Calculations on Ca2Mg2AsSe2Cl (Imm2) with PET-OMAD-S (machine-learned potential) yield a formation energy of -1.48 eV per atom.

Calculations on zirconium niobium carbide (Zr2NbC) (P-6m2) with BEEF-vdW yield a formation energy of -0.38 eV per atom.

Calculations on Sr2YSbO6 (C2/m) with HSE06 yield a formation energy of -2.75 eV per atom.

Calculations on ordered Ga0.5Al0.5N (R3m) with PBEsol yield a formation energy of -1.06 eV per atom.

With LDA, we obtain for MgSc2Au intermetallic (Fm-3m) a formation energy of -0.44 eV per atom.

Calculations on PdAuNiSn2 intermetallic (P3m1) with PBEsol yield a formation energy of -0.29 eV per atom.

Calculations on TaNbPdNi (P4mm) with rSCAN yield a formation energy of -0.26 eV per atom.

Calculations on potassium cadmium thorium telluride (K2CdThTe4) (P2/m) with r2SCAN yield a formation energy of -1.20 eV per atom.